DFT results

Formula  Symmetry  Functional  Result
Zr5AsP4  Immm, No. 71  r2SCAN  unscreened plasma energy of free electrons 5.90 eV; least unscreened plasma energy over polarisations 5.30 eV; lowest plasmon 18.77 eV; plasmonic quality −ε1/ε2 at 633 nm 0.04; sunlight absorbed by an opaque piece 41 %; daylight through a 10 nm film 43 %
K3PbIn3I8  R-3m, No. 166  r²SCAN+rVV10  nearest neighbours (Pb–I) 3.26 Å; nearest neighbours (In–I) 3.47 Å; nearest neighbours (K–I) 3.47 Å
NpFe  Fd-3m, No. 227  r2SCAN  interband ε2 (3 eV) 20; interband ε2 (5 eV) 15
TaNb5Ru6  Immm, No. 71  r2SCAN  absorption of a small sphere in water (400 to 700 nm) 7.4 μm²/μm³; absorption of a small sphere in water (700 to 1350 nm) 3.1 μm²/μm³